{"compound": "Si: the Si(001) surface with 1 B, 1 Cl and 3 H added, and 1 Si removed, structure b30f52", "method": "r²SCAN", "energy relative to the initial configuration [eV]": -0.47}